Computed values

Crystal, Symmetry, System, Functional, Remark, Result
sphalerite-structure ZnO:Mg (16.7 at.% of cations), -, "unstressed, disorder represented by a single Zn40Mg8O48 quasirandom cell", r2SCAN+rVV10, not checked against measurements, a lattice parameter 4.540 Å
Ruddlesden-Popper Ca2ZrO4, -, "stress-free, space group Pbca, the ideal Ruddlesden-Popper cell's axes a ≤ b", LDA, this method missed its lab check, unit cell parameter a 4.006 Å; b lattice parameter 4.006 Å; cell length c 11.594 Å; cell volume divided by the number of formula units 93.00 Å^3
eta2-CuAl, C2/m, -, RPBE, -, unit-cell parameter a 12.2163 Å; b-axis lattice constant 4.140 Å; unit cell dimension c 6.9902 Å
wurtzite-type AlN with zinc substituted on 25% and vanadium on 12.5% of the cation sites, -, "unstressed, disorder represented by a single Al30Zn12V6N48 quasirandom cell", LDA, not checked against measurements, a lattice parameter 3.126 Å; c-axis length 5.004 Å
tetragonal Ag1 Hf2, I4/mmm, -, RPBE, -, unit-cell parameter a 3.249 Å; unit cell dimension c 12.171 Å
wurtzite ZnO with Be on 16.7% of the cation sites, -, "stress-free, one quasi-random Zn40Be8O48 cell", r2SCAN+rVV10, not checked against measurements, a lattice parameter 3.132 Å; c-axis length 5.051 Å
"ZrO2 (polar orthorhombic, No. 29) doped with La on 6.25% of cation sites and F on 3.12% of anion sites", -, "unstressed, disorder represented by a single Zr30La2O62F2 quasirandom cell", HSE06, not checked against measurements, a lattice parameter 5.311 Å; unit-cell parameter b 5.100 Å; c-axis length 5.130 Å
"(In, Cl) co-doped rutile TiO2 with 1 In replacing Ti and 1 Cl replacing O in 8 formula units", -, "energetically most favorable arrangement found, stress-free monoclinic cell (Cm), referred to ideal rutile axes with a ≤ b", PBEsol, not checked against measurements, unit cell parameter a 4.756 Å; b lattice parameter 4.761 Å; cell length c 3.011 Å; cell volume divided by the number of formula units 33.99 Å^3; largest cell-angle deviation Δθ_max from 90° 4.6 °